Simulation summary

Sn$_2$MgGe$_3$O$_6$ [Pmm2] by r²SCAN+rVV10 -> average distance from Ge to its 4 nearest neighbors 2.074 Å
Sn$_2$Au$_7$Rb$_3$Cs [R3m] by DFT-r2SCAN -> crystallographic density D$_x$ 8.317 g/cm3, ⟨d$_{NN}$⟩ 2.948 Å, length of lattice vector a 6.892 Å, unit-cell parameter c 29.20 Å, average distance from Cs to its 17 nearest neighbors 3.907 Å, average distance from Rb to its 17 nearest neighbors 3.952 Å
HfZrN2 [P4/mmm], (110) surface, 6.8 Å film by DFT-PBEsol -> E$_{surf}$ 1.63 J/m2
indium gallium zinc oxide (InGaZnO$_4$) [R3m], (11$\bar{2}$0) slab, 8.3 Å film by PET-OMat-S (machine-learned potential) -> E$_{surf}$ 0.99 J/m2
WTaS$_2$Te$_2$ [Cm] by r²SCAN+D3(BJ) -> volume 22.0 Å³ per atom
titanium orthosilicate (TiSiO$_4$) [Cmmm] by r²SCANh -> computed largest eigenvalue gap in the neighborhood of the Fermi level 2.406 eV, computed electronic gap between occupied and empty levels 2.406 eV
WGeSi [I4mm] by PET-MAD-S 1.6 (machine-learned potential) (remark: without LO-TO splitting) -> maximum zone-center phonon frequency (no LO-TO splitting) 361 cm-1
Na3As-type trirubidium arsenide(0001) surface [P6$_3$/mmc], 10.9 Å film by DFT-r2SCAN -> E$_{surf}$ 0.20 J/m2